First-principles data

Formula & Symmetry & System & Theory & Remark & Substitutional energy [eV] \\
\hline
6H-barium titanate & - & scandium on the titanium site (Sc$_{\mathrm{Ti}}$) (site 1 of 2), 1 of 6 replaced & r²SCAN+D3(BJ) & doubtful: the cell's symmetry or starting geometry may have kept it from a lower structure & 1.3 \\
rhombohedral CdCN$_2$ (cadmium cyanamide) & R-3m & boron on the carbon site (B$_{\mathrm{C}}$), 1 of 16 replaced & HSE06 & doubtful: it includes the strain energy of another functional's geometry & 1.0 \\